{"formula": "Co3Mo3Si2Sn2", "sg": "Pm, No. 6", "xc": "r²SCAN", "DOS within ~0.4 eV of E_F [states/eV per atom]": 0.860}
{"formula": "TaNbN2", "sg": "P-6m2", "xc": "GGA-PBE", "DOS within ~0.4 eV of E_F [states/eV per atom]": 0.096}
{"formula": "Mg2Cd2SeTe3", "sg": "Pmmm", "xc": "r2SCAN+D3(BJ)-ATM", "DOS within ~0.4 eV of E_F [states/eV per atom]": 0.117}
{"formula": "TiP-type zirconium monoarsenide", "case": "neutral vacant Zr site (VZr), 32-atom simulation cell", "xc": "LDA", "DOS within ~0.4 eV of E_F [states/eV per atom]": 0.411}
{"formula": "CMoW", "sg": "P21212, No. 18", "case": "neutral vacant W site (VW), 24-atom simulation cell", "xc": "GGA-PBE", "DOS within ~0.4 eV of E_F [states/eV per atom]": 0.506}
{"formula": "AlHfZr", "sg": "Ima2, No. 46", "xc": "LDA", "DOS within ~0.4 eV of E_F [states/eV per atom]": 1.000}
{"formula": "Ge2SiSn", "sg": "P-4m2, No. 115", "xc": "WC", "DOS within ~0.4 eV of E_F [states/eV per atom]": 0.069}
{"formula": "P2Te6TiV", "sg": "C2, No. 5", "xc": "optB86b-vdW", "DOS within ~0.4 eV of E_F [states/eV per atom]": 0.606, "spin polarization P close to the Fermi level [%]": 17.09, "largest on-site spin moment [Bohr magnetons]": 1.944}
{"formula": "HfN3Zr2", "sg": "P-3m1, No. 164", "xc": "PW91", "DOS within ~0.4 eV of E_F [states/eV per atom]": 0.327}
{"formula": "Fe3C", "sg": "Pnma", "case": "B substituting for C, 12.5% B", "xc": "optB88-vdW", "DOS within ~0.4 eV of E_F [states/eV per atom]": 0.959, "spin polarization P close to the Fermi level [%]": -5.20, "cell spin magnetic moment [Bohr magnetons]": 39.54, "largest on-site spin moment [Bohr magnetons]": 1.906}
{"formula": "Li2MgPb", "sg": "Fm-3m, No. 225", "case": "neutral vacant Pb site (VPb), 32-atom simulation cell", "xc": "PW91", "remark": "doubtful", "DOS within ~0.4 eV of E_F [states/eV per atom]": 0.262}
{"formula": "CoMo2PtSi8", "sg": "P2/m, No. 10", "xc": "r²SCAN", "DOS within ~0.4 eV of E_F [states/eV per atom]": 0.287}
{"formula": "alpha-thorium", "xc": "GGA-PBEsol", "DOS within ~0.4 eV of E_F [states/eV per atom]": 1.320}
{"formula": "NbW4", "sg": "R-3m", "xc": "LDA", "DOS within ~0.4 eV of E_F [states/eV per atom]": 0.427}
{"formula": "AsNbPTa", "sg": "Imm2, No. 44", "xc": "GGA-PBEsol", "DOS within ~0.4 eV of E_F [states/eV per atom]": 0.234}
{"formula": "In2SnPb", "sg": "I-42d", "xc": "optB88-vdW", "DOS within ~0.4 eV of E_F [states/eV per atom]": 0.547}
{"formula": "Ga5Pd", "sg": "I4/mcm, No. 140", "xc": "PW91", "remark": "doubtful", "DOS within ~0.4 eV of E_F [states/eV per atom]": 0.248}
{"formula": "Sn3Te8Zr", "sg": "R-3m, No. 166", "xc": "WC", "DOS within ~0.4 eV of E_F [states/eV per atom]": 0.618}
{"formula": "Ga3PAsSb", "sg": "P3m1", "case": "neutral Ga-on-As antisite, 24-atom cell", "xc": "r²SCAN", "DOS within ~0.4 eV of E_F [states/eV per atom]": 0.199}
{"formula": "MoReS3Se", "sg": "P3m1, No. 156", "case": "Sb at the Se position (SbSe), 1-in-4 replacement", "xc": "PBE+D3(BJ)", "remark": "doubtful: the cells may differ in a second way, such as a distortion that only some of them made, so their differences needn't come from the stated change", "DOS within ~0.4 eV of E_F [states/eV per atom]": 0.260}
{"formula": "MoO9Re2", "sg": "Cmmm, No. 65", "case": "P at the O position (PO) (site 4 of 4), 1-in-18 replacement", "xc": "GGA-PBE", "DOS within ~0.4 eV of E_F [states/eV per atom]": 0.371}
{"formula": "SiSn", "sg": "Ama2, No. 40", "xc": "r²SCAN", "DOS within ~0.4 eV of E_F [states/eV per atom]": 0.356}
{"formula": "GaPt", "sg": "P213, No. 198", "case": "neutral Pt on the Ga site (PtGa), 32-atom simulation cell", "xc": "GGA-PBE", "remark": "doubtful", "DOS within ~0.4 eV of E_F [states/eV per atom]": 0.361}
{"formula": "ZrN (zirconium nitride)", "sg": "I4/mmm, No. 139", "case": "with -3% equibiaxial strain applied parallel to (001)", "xc": "GGA-PBE", "DOS within ~0.4 eV of E_F [states/eV per atom]": 0.304}
{"formula": "TaNb5N6", "sg": "R32", "case": "Bi substituting for Nb (site 1 of 3), 20% Bi", "xc": "revPBE", "DOS within ~0.4 eV of E_F [states/eV per atom]": 0.327}
{"formula": "PtSi4Ti3", "sg": "Pm, No. 6", "case": "Al at the Si position (AlSi) (site 2 of 4), Al doping level: 25%", "xc": "GGA-PBEsol", "DOS within ~0.4 eV of E_F [states/eV per atom]": 0.579}
{"formula": "CGe3Si12", "sg": "Pm, No. 6", "xc": "GGA-PBEsol", "DOS within ~0.4 eV of E_F [states/eV per atom]": 0.082, "excess enthalpy over a mechanical mixture of R3m GeSi3 and R3m CSi3 [meV/atom]": 47.59}
{"formula": "NbO4V", "sg": "I41md, No. 109", "xc": "GGA-PBEsol", "DOS within ~0.4 eV of E_F [states/eV per atom]": 0.407, "spin polarization P close to the Fermi level [%]": 76.15, "largest on-site spin moment [Bohr magnetons]": 1.285}
{"formula": "MoPt", "sg": "P-6m2, No. 187", "case": "with -1% equibiaxial strain applied parallel to (0001)", "xc": "GGA-PBEsol", "DOS within ~0.4 eV of E_F [states/eV per atom]": 0.776}
{"formula": "As3BiNi4P4", "sg": "P1, No. 1", "xc": "AM05", "DOS within ~0.4 eV of E_F [states/eV per atom]": 0.323}
{"formula": "Ni3Sn", "sg": "P63/mmc", "case": "Pb substituting for Sn, 1 in 6", "xc": "r²SCAN", "DOS within ~0.4 eV of E_F [states/eV per atom]": 0.732}
{"formula": "HfMo2Si4Ti", "sg": "Pmm2, No. 25", "case": "Ge at the Si position (GeSi) (next to 2 Hf, 3 Mo, 6 Si and 1 Ti), Ge doping level: 25%", "xc": "rVV10", "DOS within ~0.4 eV of E_F [states/eV per atom]": 0.628}